DFT results

| formula | system | method | remark | result |
|---|---|---|---|---|
| bare, unpassivated (110) RuAl | F atom (bonded to Al and Ru of the surface) of adsorbed atomic F, coverage 1.00 per nm² | r2SCAN ΔSCF on r2SCAN+rVV10 geometries | its lab check passed, but had no case like this | F 1s core-level binding energy (CLBE, Fermi-level reference, aligned to one measured peak) 684.24 eV |
| clean surface of InGaZnO4 in the amorphous phase | F atom (bonded to Mo, and to Zn of the surface) of intact adsorbed MoF6, coverage 0.86 per nm² | PBEsol ΔSCF on r2SCAN+rVV10 geometries | its lab check passed, but had no case like this; one small patch, and a learned potential made the glass; partly dissociated, with a bond stretched by over 18%; a bond of the surface opens | F 1s core ionization energy (relative to the vacuum level of the surface with no adsorbate, calibrated using one experimental peak) 690.78 eV |
| (101) surface of α-cristobalite SiO2 with a single-silanol density of 4.9 nm⁻² | F atom (in F4P; bonded to P; F-P 1.60 Å; one of 2 alike) of reacted PF5 (split into F4HOP (with OH from the slab, with no bond to the surface) and F (on Si)), coverage 0.61 per nm² | r2SCAN ΔSCF on r2SCAN+rVV10 geometries | its lab check passed, but had no case like this; other products may be lower | F 1s core ionization energy (relative to the vacuum level of the surface with no adsorbate, calibrated using one experimental peak) 692.61 eV |
| fluorinated m-HfO2(-111) at a coverage of 18.3 F atoms nm⁻² | surface F atom (bonded to 2 Hf; 0.4 Å below the adsorbate-free surface's top heavy atom; one of 2 alike) beside intact adsorbed aniline, coverage 0.76 per nm² | r2SCAN ΔSCF on r2SCAN+rVV10 geometries | its lab check passed, but had no case like this; the surface is metastable, as it has a lower form; a bond of the surface opens | F 1s core ionization energy (relative to the vacuum level of the surface with no adsorbate, calibrated using one experimental peak) 692.14 eV |
| bare Ru(0001) | F atom (bonded to Hf, and to Ru of the surface; one of 3 alike) of intact adsorbed HfF4, coverage 0.99 per nm² | PBEsol ΔSCF on r2SCAN+rVV10 geometries | its lab check passed, but had no case like this | F 1s core-level binding energy (CLBE, Fermi-level reference, aligned to one measured peak) 684.06 eV |
| bare Pnma-NiSi(010) (shortest cell edge along b) | F atom (bonded to Si of the surface) of adsorbed atomic F, coverage 0.89 per nm² | PBEsol ΔSCF on r2SCAN+rVV10 geometries | its lab check passed, but had no case like this; the thin slab distorts; the surface is metastable, as it has a lower form | F 1s core-level binding energy (CLBE, Fermi-level reference, aligned to one measured peak) 685.10 eV |
| hydroxylated alpha-phase Al2O3 (0001) with 15.3 × 10¹⁴ bridging OH groups per cm² | F atom (bonded to Si; accepting an H bond from O; one of 2 alike) of intact adsorbed SiF2, coverage 0.73 per nm² | HSE06 ΔSCF on r2SCAN+rVV10 geometries | its lab check passed, but had no case like this | F 1s core ionization energy (relative to the vacuum level of the surface with no adsorbate, calibrated using one experimental peak) 689.84 eV |
| 2×1-reconstructed Si(100) slab with both atoms of every dimer singly Cl-terminated | F atom (in F4Hf; bonded to Hf; one of 3 alike) of reacted HfF4 (turned into ClF4Hf (with Cl from the slab, on Si)), coverage 0.85 per nm² | r2SCAN ΔSCF on r2SCAN+rVV10 geometries | its lab check passed, but had no case like this; other products may be lower | F 1s core ionization energy (relative to the vacuum level of the surface with no adsorbate, calibrated using one experimental peak) 690.27 eV |
| bare monoclinic ZrO2(-111) | F atom (bonded to Zr of the surface) of reacted hexafluorobutadiene (split into C4F4 (on O and Zr) and 2 × F (on Zr)), coverage 0.75 per nm² | PBEsol ΔSCF on r2SCAN+rVV10 geometries | its lab check passed, but had no case like this; other products may be lower | F 1s core ionization energy (relative to the vacuum level of the surface with no adsorbate, calibrated using one experimental peak) 688.85 eV |
| clean Mo(110) surface | F atom (bonded to 3 Mo of the surface; one of 3 alike) of the adsorbed product of the step WF4* → WF3* + F* (earlier: WF6 dissociates at its bond to F, then the fragment gives F to the face), coverage 0.89 per nm² | RPBE ΔSCF on r2SCAN+rVV10 geometries | its lab check passed, but had no case like this; the product may have lower forms | F 1s core-level binding energy (CLBE, Fermi-level reference, aligned to one measured peak) 684.54 eV |
| p(2×2)-O/Ir(111) (0.25 ML, fcc hollow) | F atom (bonded to Mo; one of 4 alike) of intact adsorbed MoF6, coverage 0.98 per nm² | RPBE ΔSCF on r2SCAN+rVV10 geometries | its lab check passed, but had no case like this; partly dissociated, with a bond stretched by over 18%; a bond of the surface opens | F 1s core-level binding energy (CLBE, Fermi-level reference, aligned to one measured peak) 682.99 eV |
| bare TiN(100) | F atom (bonded to Ti of the surface) of reacted hexafluoroacetylacetone (enol) (split into C5H2F5O2 (on Ti) and F (on Ti)), coverage 0.86 per nm² | RPBE ΔSCF on r2SCAN+rVV10 geometries | its lab check passed, but had no case like this; other products may be lower | F 1s core-level binding energy (CLBE, Fermi-level reference, aligned to one measured peak) 683.83 eV |
| β-Si3N4(0001) with 6.0 F and 6.0 NH per nm² | surface F atom (bonded to Si, and to Al of the adsorbate; 0.1 Å below the adsorbate-free surface's top heavy atom) beside reacted AlMe2(OiPr) (split into C4H10AlFO (with F from the slab, on F) and CH3 (on Si)), coverage 0.67 per nm² | r2SCAN ΔSCF on r2SCAN+rVV10 geometries | its lab check passed, but had no case like this; other products may be lower | F 1s core ionization energy (relative to the vacuum level of the surface with no adsorbate, calibrated using one experimental peak) 693.22 eV |